According to r2SCAN, the H(i)-Ca(Hf) associate in monoclinic hafnia (lowest formation energy configuration for each q) (remark: the pair may not be bound; not checked against measurements) has a lowest principal value of the elastic dipole (positive if it expands the crystal) (charge -3, Fermi level at the valence band top) of 9.6 eV, a middle principal value of the elastic dipole (positive if it expands the crystal) (charge -3, Fermi level at the valence band top) of 14.2 eV and a highest principal value of the elastic dipole (positive if it expands the crystal) (charge -3, Fermi level at the valence band top) of 24.9 eV.
At the PBEsol ΔSCF on HSE06 geometries level, a Hf atom (bonded to 6 O at 1.98 to 2.13 Å; 3.5 Å from the defect's centre; 3.4 Å into the amorphous HfO2 from the interface) at interstitial H (charge +1; 5.8 Å into the amorphous HfO2 from the interface) in a stack of a-HfO2/a-SiO2 stack (remark: atoms' shifts narrowly missed their lab check; one small model of the interface; the frozen core made Hf's shifts 21% too large in test molecules) shows a core-level Hf 4f binding-energy shift (relative to the same atom without the defect) of 0.12 eV, an initial-state part of the Hf 4f shift (relative to the same atom without the defect) of 0.13 eV and a final-state (screening) part of the Hf 4f shift (relative to the same atom without the defect) of -0.01 eV.
According to r2SCAN molecular dynamics, one impact of a neutral 35 eV Ar atom on GaN(0001), with three Cl for every four top Ga atoms (incident along the normal, aimed at a point 0.1 Å from the middle of the widest gap between the top atoms, on a line that passes 0.89 Å from Ga 0.1 Å below the top and 0.96 Å from N 0.7 Å below the top, slab at 0 K) (remark: not checked against measurements; a longer run might end differently; one trajectory, not a mean) has a number of the slab's bonds left broken (between the atoms that remain, after relaxing) of 4 and a number of new bonds in the slab (between the atoms that remain, after relaxing) of 4.
According to PBEsol on HSE06 geometries, Cu(La) in hexagonal lanthana (charge -1, spin 1/2, about Cs symmetry, nucleus: La with 7 O at 2.36 to 2.82 Å, 4.03 Å from the atom with the most spin, mean of 2 alike) (remark: hardly checked against measurements for such a metal; the isotropic part lacks core polarization) has an isotropic ¹³⁹La hyperfine coupling a of 11.8 MHz and an axial ¹³⁹La hyperfine coupling b (A∥ = a + 2b) of 3.23 MHz.
At the r2SCAN+rVV10 level, the band of the O-H stretch of weakly hydrogen-bonded OH bonded to Si (the higher in wavenumber of 2 such; one mode per cell) at the reacting site before the step Hf-O-H* + AlMe3 → Hf-O-AlMe2* + CH4 (earlier: HfCl4 binds at O-H and loses Cl as HCl, then H2O replaces the grafted group's Cl with OH, releasing HCl (three times)) on (101) surface of α-cristobalite SiO2 with 4.9 Q³ silanols/nm² (cell area 1.6 nm²) (remark: not checked against measurements) shows an infrared intensity (per cell, field normal to the surface) of 3.5 km/mol.
According to PBEsol ΔSCF on r2SCAN+rVV10 geometries, a C atom (bonded to 3 H and N; one of 6 alike) of intact adsorbed ZrCp(NMe2)3 on adsorbate-free CoSi2(111) cut to expose an intact Si-Co-Si sandwich layer (surface concentration Γ = 0.91 nm⁻²) (remark: not checked against measurements; partly dissociated, with a bond stretched by over 18%) has a core-level C 1s binding-energy shift (relative to C bonded to 3 H and N in gaseous ZrCp(NMe2)3, after adding the adsorbate-free surface's work function) of -0.25 eV.
At the RPBE//rev-vdW-DF2 level, the reaction CoCp2* → Co(cyclo[CCHCHCHCH])(Cp)* + H* on Co/Si-terminated CoSi(100) precovered with 10.2 H per nm² (1.56 nm² cell) (remark: it binds differently on the clean surface) shows an energy of the transition state less that on the clean surface, both relative to the gas of 0.58 eV.
At the LAK on r2SCAN geometries level, an O atom (bonded to 2 In and 1 Ga; 3.89 Å from the defect) at an O vacancy (charge +2; the missing O was bonded to 1 In and 2 Ga; nearest metals Ga at 1.9 Å, Ga at 2.1 Å, In at 2.4 Å, In at 3.4 Å and In at 3.6 Å) in indium gallium oxide (amorphous, 1 In per 1 Ga) (remark: such values missed their lab check; a learned potential made the glass; the sign means little, as η is near 1) shows a quadrupole coupling C_Q of ¹⁷O of -4.25 MHz.
According to ωB97X-D3(BJ), the oxidative addition IrCl(CO)3(g) + SiH2Cl2(g) → Ir(SiH2Cl)Cl2(CO)3(g) has a Si-Cl distance (broken bond, in the product) of 2.98 Å, a Si-Cl Mayer bond order (broken bond, in the product) of 0.14, a Ir-Si distance (new bond in the product) of 2.38 Å, a Ir-Si Mayer bond order (new bond in the product) of 0.74, a Ir-Cl distance (new bond in the product) of 2.36 Å and a Ir-Cl Mayer bond order (new bond in the product) of 0.72.
According to transition-state theory with Eckart tunneling on PBE0-D3(BJ)//ωB97X-D3(BJ), the reaction of Hf(CH3O)3I with HI to form Hf(CH3O)2I2 and CH3OH in the gas phase (remark: the same calculation in ωB97M-V missed its lab check on rates) has a log10 of the rate constant in cm³ molecule⁻¹ s⁻¹ (100 °C, high-pressure limit) of -13.4, a log10 of the rate constant in cm³ molecule⁻¹ s⁻¹ (200 °C, high-pressure limit) of -13.5, a log10 of the rate constant in cm³ molecule⁻¹ s⁻¹ (300 °C, high-pressure limit) of -13.5 and a log10 of the rate constant in cm³ molecule⁻¹ s⁻¹ (400 °C, high-pressure limit) of -13.5.
According to harmonic transition-state theory on rev-vdW-DF2, AlH3F* → AlH2F* + H* on Al/Ru-terminated RuAl(110) (remark: this method missed its lab check on barriers; the barrier may be too low, as DFT didn't follow the whole path) has a log10 of the forward rate constant in s⁻¹ (200 °C) of 12.8, a log10 of the forward rate constant in s⁻¹ (300 °C) of 12.9, a log10 of the forward rate constant in s⁻¹ (400 °C) of 12.9 and a log10 of the backward rate constant in s⁻¹ (300 °C, per site at unit coverages) of 3.7.
At the PBEsol level, the band of the antisymmetric Ru-O stretch of O bonded to three Ru (3 modes per cell) at the reacting site after the step RuO4 → RuO3* + O* on bare Ru(0001) (1.0 nm² cell) (remark: such values missed their lab check in r2SCAN+rVV10; the product may have lower forms) shows a harmonic wavenumber (intensity-weighted mean) of 424 cm-1.
According to r2SCAN molecular dynamics, the recoil ejection of Cl from the surface of initially bare Al(111), then modified (added Cl: 10.9 per nm²) (kick along the outward normal to the Cl atom, which has 1 Cl-Al bond to the surface and is outermost, 0.83 nm² cell at 0 K, one trajectory after a recoil of 6.867 eV) has a rise of the Cl (at 8.89 fs) of 0.53 Å, a rise of the Cl (at 19.15 fs) of 1.06 Å, a rise of the Cl (at 29.11 fs) of 1.50 Å, a rise of the Cl (at 43.26 fs) of 2.03 Å, a rise of the Cl (at 60.02 fs) of 2.55 Å and a rise of the Cl (at 79.07 fs) of 3.08 Å.
At the r2SCAN on HSE06 geometries level, W(Ge) in diamond-cubic germanium (at the measured lattice, charge -1, spin 1/2, about D2d symmetry, nucleus: Ge with 4 Ge at 2.45 Å, 6.17 Å from the atom with the most spin, mean of 4 alike) (remark: the isotropic part lacks core polarization) shows an isotropic ⁷³Ge hyperfine coupling a of -1.48 MHz and an axial ⁷³Ge hyperfine coupling b (A∥ = a + 2b) of -0.23 MHz.
At the LAK + Landauer transport level, the hcp Hf (21-31) twin boundary (remark: the same calculation in r2SCAN missed its lab check; may depend on the cell's size) shows a specific resistance of 3.36 fΩ m², a mean electron reflection probability of 63.1 % and a Landauer conductance per area of 0.1879 ×10¹⁵ S/m².
At the r2SCAN+rVV10 level, a single Sn adatom on the Ag(100) surface (remark: this method missed its lab check on barriers) shows a hopping diffusion barrier in the easiest direction of 0.612 eV and a barrier for exchange with a surface atom of 0.583 eV.
At the DD-RSH-CAM level, Mn(W) in tungsten(VI) oxide (space group P2_1/c, #14) (remark: less sure for a partly filled d or f shell; an unsure finite-size correction; a less sure level; this method missed its lab check) shows a transition level above valence band (-4/-5) of 3.55 eV and a transition level below conduction band (-4/-5) of 0.31 eV.
At the harmonic transition-state theory on rev-vdW-DF2 level, SiH3CH3* → SiH2CH3* + H* over Si-terminated tetragonal MoSi2(112) in the presence of 4.0 N(CH3)2 per nm² (surface cell area 1.24 nm²) (remark: this method missed its lab check on clean surfaces' barriers; the barrier may be too high, as the path starts above the reactants' lowest state; the saddle has no imaginary mode on a rigid slab; the barrier may be too low, as DFT didn't follow the whole path) shows a log10 of the forward rate constant in s⁻¹ (200 °C) of 0.3, a log10 of the forward rate constant in s⁻¹ (300 °C) of 2.1, a log10 of the forward rate constant in s⁻¹ (400 °C) of 3.4, a log10 of the backward rate constant in s⁻¹ (300 °C, per site at unit coverages) of 0.9 and a log10 of the reaction probability per collision from the gas (300 °C, if the layer doesn't block it) of -10.7.
At the RPBE on r2SCAN geometries level, Ni(Ti) in titanium disilicide (space group Cmcm, #63) (remark: not checked against measurements) shows a solution energy (against bulk Ni and bulk Ti) of 2.23 eV.
At the r2SCAN ΔSCF on r2SCAN+rVV10 geometries level, an N atom (bonded to 2 C and Zr, and to Si of the surface) of intact adsorbed Zr(NMe2)4 on F-covered Si(100)-p(2×1) with all dimers doubly occupied (one F per dimer Si) (surface concentration Γ = 0.85 nm⁻²) (remark: not checked against measurements; at best metastable, as a reacted form is lower) shows a core-level N 1s binding-energy shift (relative to N bonded to 2 C and Zr in gaseous Zr(NMe2)4) of 2.15 eV, an initial-state part of the N 1s shift (relative to N bonded to 2 C and Zr in gaseous Zr(NMe2)4) of 3.55 eV and a final-state (screening) part of the N 1s shift (relative to N bonded to 2 C and Zr in gaseous Zr(NMe2)4) of -1.40 eV.
According to r2SCAN, amorphous Ga2O3 with one O atom replaced by Cl (at an O site with original Ga–O bond lengths of 1.90, 1.90 and 1.98 Å) (remark: a learned potential made the glass; not checked against measurements; one site in one model) has a Fermi level, counted upwards from the conduction band minimum, at which the ion takes two electrons and parts into a neutral O vacancy and a distant ion (charge +1) of 0.05 eV.
At the HSE06 level, an O vacancy (charge +1; the missing O was bonded to 1 In, 1 Ga and 2 Zn; nearest metals Ga at 2.0 Å, In at 2.1 Å, Zn at 2.7 Å, Zn at 2.8 Å and In at 3.3 Å) in amorphous InGaZnO4 of low density (4.75 g/cm³) (remark: not checked against measurements; a learned potential made the glass) shows an energy relative to the mean of the two neighbouring charge states (positive if this form is never stable) of 0.89 eV.
According to PW6B95-D3(BJ)//ωB97X-D3(BJ), the gas-phase oxidative addition Pt(CH3)2(CO)2 + SiH2Cl2 → Pt(SiH2Cl)(CH3)2Cl(CO)2 (remark: the same calculation in ωB97M-V missed its lab check on activation energies; part of the path wasn't followed, so the barrier may be higher) has an activation enthalpy at 298 K (from separated reactants, singlet path) of 155.9 kJ/mol.
According to r2SCAN on HSE06 geometries, Ga on Ge's site next to Si on Ge's site in rutile GeO2 (space group P42/mnm) (charge +1, spin 1, about Cs symmetry, nucleus: O with 3 Ge at 1.89 to 1.90 Å, 2.64 Å from the atom with the most spin, mean of 2 alike) has a quadrupole coupling eQVzz/h of ¹⁷O of 7.11 MHz and a net spin on the atom (in its Voronoi cell) of 0.044 electrons.
At the level of a collision-limit estimate on CCSD(T)//PBE0-D3(BJ), the gas-phase reaction Cu(C5Me5) → Cu + C5Me5 (remark: not checked against measurements; the program warned about an electronic state) shows a log10 of an upper bound on the high-pressure rate constant in s⁻¹ (200 °C) of -7.9, a log10 of an upper bound on the high-pressure rate constant in s⁻¹ (300 °C) of -3.6 and a log10 of an upper bound on the high-pressure rate constant in s⁻¹ (400 °C) of -0.6.
According to B3LYP-D4/C-PCM with 12 explicit outer waters, [Hf(C6H6NO6)(OH)(H2O)3] in water (dodecahedral, singlet, ligand bound by 1 amine N and 3 carboxyl O; ligand, in any protonation state: nitrilotriacetate) has a mean bond length from Hf to the ligand's carboxyl O of 2.170 Å, a mean bond length from Hf to the ligand's amine N of 2.546 Å, a mean bond length from Hf to hydroxide of 2.041 Å, a mean bond length from Hf to water of 2.293 Å, a number of hydrogen bonds donated to the outer waters of 7 and a number of hydrogen bonds accepted from the outer waters of 6.
At the r2SCAN+rVV10 level, an unsupported 8-cation-layer Hf0.5Zr0.5O2 (110) slab cleaved from the monoclinic P21/c phase (alternating Hf/Zr layers, 1 substitution(s) of 2 Cl for one O per 38 Å² cell on each side) (remark: not checked against measurements) shows a spacing between cation layers 7 and 8 (counted from the face with the higher vacuum level) of 1.447 Å.
At the optB88-vdW//rev-vdW-DF2 level, OH* on (CH3)3CN-precovered Mo(110), 2.9 (CH3)3CN nm⁻² (surface cell area 1.75 nm²) (remark: the same calculation in rev-vdW-DF2 missed its lab check on clean surfaces) shows a formation energy (against H2O(g) and H2(g)) of -1.40 eV.
According to LC-ωPBE-D3(BJ)/SMD//B3LYP-D4 with no outer waters and a literature proton hydration energy, the dissociation of [Y(NH2OH)(H2O)7]³⁺ in water into [Y(NH2O)(H2O)6]²⁺, H2O and H⁺ (ligand, in any protonation state: hydroxylamine) (remark: the same calculation in ωB97M-V/SMD missed its lab check; the method's mean absolute error on like measurements is 4.1 log units) has a pKa at 25 °C of 6.6.
According to PBEsol (partly with r2SCAN force constants) + T-matrix, Bi on C's site in C (space group Fd-3m) (charge +1) (remark: not checked against measurements; from a small supercell, whose images affect the defect strongly) has a lowest resonant phonon-scattering frequency (sharp or broad, from the scattering phase shifts) of 4.9 THz.
At the r2SCAN+rVV10 level, the reaction Ge-S + H2 → Ge-H + H-S of one molecule with one Ge-S bond in GeS2 glass (one site picked for a low TS, d(Ge–S) = 2.25 Å, CN(attacked Ge) = 4 S, CN(leaving S) = 2 Ge, θ(Ge–S–Ge) = 104°, pre-reactive complex) (remark: a learned potential made the glass; other bonds change too; the molecule is no longer intact at the start) shows a Bader charge of the attacked Ge of 1.36 e, a Bader charge of the leaving S of -0.70 e, a Bader charge of the molecule's attacking H of 0.00 e and a Bader charge of the transferred H of -0.01 e.
At the r2SCAN on HSE06 geometries level, the N(O)-C(O) associate in m-zirconium dioxide (charge +2, spin 1/2, on the O site with 3 Zr at a mean 2.09 Å and the O site with 3 Zr at a mean 2.09 Å, about C1 symmetry, nucleus: O with 4 Zr at 2.09 to 2.32 Å, 4.09 Å from the atom with the most spin) (remark: in a test radical the isotropic part was over 25% off the all-electron value) shows an isotropic ¹⁷O hyperfine coupling a of -9.35 MHz and an axial ¹⁷O hyperfine coupling b (A∥ = a + 2b) of -2.81 MHz.